Crystal & Space group & Case & Method & Remark & Result \\
\hline
amorphous InGaZnO$_4$ & - & O atom (bonded to 1 Ga and 3 Zn; 3.83 Å from the defect) at an O vacancy holding one H (charge -1; as H on metal; the missing O was bonded to 2 In, 1 Ga and 1 Zn; nearest metals In at 1.8 Å, Zn at 1.9 Å, Ga at 2.3 Å, In at 2.6 Å and Zn at 3.0 Å) & r2SCAN & such values missed their lab check; a learned potential made the glass; it may ionize in a larger cell; metals trap two of the electrons, and in HSE06 such forms are almost never as stable as charge +1 & ¹⁷O C_Q 4.99 MHz; EFG asymmetry parameter η 0.60 \\
O2 Ru1 & P4$_2$/mnm, #136 & chlorine interstitial ($\mathrm{Cl_{i}}$), energetically most favorable site, Cl dislodges O and takes its place, 3 Ru and 8 O around Cl, host O moved off regular sites, for HCl decomposing to dissolved Cl and free H$_2$ & PBEsol on rescaled r²SCAN geometries & not checked against measurements; run without spin, though r2SCAN would give the crystal moments & E$_{sol}$ (no ZPE) 5.91 eV; solution energy with zero-point vibrational energy (ZPVE) evaluated at the r2SCAN level 5.93 eV \\